Simulation summary

formula	space group	method	remark	result
monoclinic CrHf2NbN4	#12	MACE-MPA-0 (machine-learned potential)	-	Hill-averaged shear modulus G_H 88.83 GPa; E_Hill 233.6 GPa; Poisson's ratio (Voigt–Reuss–Hill average) 0.315; v_L (polycrystal) 5.547 km/s; polycrystalline transverse sound velocity 2.882 km/s; Debye temperature from elastic constants 434.1 K
trigonal Cs2RhF6	#164	DFT (r2SCAN)	-	Hill-averaged shear modulus G_H 10.92 GPa; E_Hill 28.59 GPa; single-crystal elastic constant C11 45.39 GPa; single-crystal elastic constant C12 23.69 GPa; single-crystal elastic constant C13 15.91 GPa; single-crystal elastic constant C33 30.95 GPa
MgCu2HfTe4	I-42m	PET-OMat-S+D3(BJ) (machine-learned potential)	-	Hill-averaged shear modulus G_H 10.64 GPa; E_Hill 29.88 GPa; single-crystal elastic constant C11 59.82 GPa; single-crystal elastic constant C12 47.82 GPa; single-crystal elastic constant C13 46.97 GPa; single-crystal elastic constant C33 65.51 GPa
tetragonal Co4Pd4Ni	#139	MACE-MPA-0 (machine-learned potential)	-	Hill-averaged shear modulus G_H 78.40 GPa; E_Hill 204.5 GPa; single-crystal elastic constant C11 281.4 GPa; single-crystal elastic constant C12 89.61 GPa; single-crystal elastic constant C13 144.8 GPa; single-crystal elastic constant C33 248.9 GPa
tetragonal CdHg4Se2Te3	#119	DFT (r2SCAN)	-	Hill-averaged shear modulus G_H 13.09 GPa; E_Hill 35.68 GPa; single-crystal elastic constant C11 67.20 GPa; single-crystal elastic constant C12 25.89 GPa; single-crystal elastic constant C13 38.30 GPa; single-crystal elastic constant C33 52.45 GPa
monoclinic Mg2Zn4SSe5	#8	PET-MAD-S 1.6 (machine-learned potential)	-	Hill-averaged shear modulus G_H 25.81 GPa; E_Hill 67.42 GPa; Poisson's ratio (Voigt–Reuss–Hill average) 0.306; v_L (polycrystal) 4.595 km/s; polycrystalline transverse sound velocity 2.428 km/s; Debye temperature from elastic constants 282.9 K
Sc3Zn2Si4	C2/m	SevenNet-l3i5 (machine-learned potential)	-	Hill-averaged shear modulus G_H 25.92 GPa; E_Hill 70.83 GPa; Poisson's ratio (Voigt–Reuss–Hill average) 0.366; v_L (polycrystal) 5.474 km/s; polycrystalline transverse sound velocity 2.517 km/s; Debye temperature from elastic constants 328.1 K
tetragonal ScPt2Ni	#139	hybrid DFT (HSE06)	doubtful	Hill-averaged shear modulus G_H 84.78 GPa; E_Hill 219.7 GPa; single-crystal elastic constant C11 297.0 GPa; single-crystal elastic constant C12 89.12 GPa; single-crystal elastic constant C13 141.5 GPa; single-crystal elastic constant C33 275.3 GPa